## HfGaC (space group P4/nmm)
r2SCAN results
net moment: 0.00 μB per atom

## Mn8Al4B8PoO24S (space group P-42m, no. 111)
r2SCAN+U results
net moment: 0.00 μB per atom

## Sn3S5 (space group Pm, no. 6)
r2SCAN+rVV10 results
net moment: 0.00 μB per atom

## NiMo2O7 (space group I41/amd)
r2SCAN+U+rVV10 results
net moment: 0.00 μB per atom

## OsSb2O7 (space group Pc)
r2SCAN+rVV10 results
net moment: 0.00 μB per atom

## LaVAl2 (space group R-3m, no. 166)
r2SCAN results
net moment: 0.00 μB per atom

## MgThN2 (space group Pnma, no. 62)
r2SCAN results
net moment: 0.00 μB per atom

## ScSiBi4 (space group P-3)
r2SCAN+rVV10 results
net moment: 0.00 μB per atom

## Mn4NiIrAs (space group P4/mmm, no. 123)
r2SCAN results
net moment: 0.00 μB per atom

## Rb3Cu2Br3Cl6 (space group R-3c, no. 167)
r2SCAN results
net moment: 0.00 μB per atom

## GaAl3O6 (space group I4_1/amd, no. 141)
r2SCAN+rVV10 results
net moment: 0.00 μB per atom

## HfCrSn2 (space group Cmcm)
r2SCAN results
net moment: 0.00 μB per atom

## HfZrCr4 (space group F-43m)
PBEsol results
net moment: 0.00 μB per atom

## Ag3Al11O18 (space group C2/m, no. 12)
r2SCAN results
net moment: 0.00 μB per atom

## Ba3SrZn2Ir2O12 (space group Pn-3m, no. 224)
r2SCAN results
net moment: 0.00 μB per atom

## TiPtCu2 (space group Pnma, no. 62)
r2SCAN results
net moment: 0.00 μB per atom